DFT results

When Ag2CdSn (P3m1) (+3% biaxial strain in the (10-10) plane) is calculated with GGA-PBE (remark: doubtful), the strain energy per atom is 1.069 meV per atom. We ran r2SCAN+D3(BJ) on MoS₂Se₂W (P-6m2) (+1% uniaxial strain along [1-100]) and found that its mean lateral strain ε_lat is -0.185 %. We ran GGA-PBEsol on tetragonal HfO₂ (+1% uniaxial strain along [001]) and found that its a is 3.561 Å, its unit-cell parameter c is 5.196 Å, its volumetric mass density is 10.61 g cm⁻³, its mean nearest-neighbour (NN) spacing is 2.063 Å, its shortest Hf–neighbor distance in the first coordination shell is 2.063 Å and its longest Hf–neighbour distance in the first coordination sphere is 2.063 Å. Experiment gives unstrained HfO2 (tetragonal, P42/nmc) a density of 10.01 g/cm³ (theoretical density). When GeSi₅ (P3m1) (+1% biaxial strain in the (0001) plane) is calculated with GFN1-xTB (tight binding), the directional harmonic mean hole mass ⟨1/m_h*⟩⁻¹ is 0.351 m0, the strain energy per atom is 2.429 meV per atom and the direction-averaged in-plane stress σ_ip (positive for tension) is 1.705 GPa.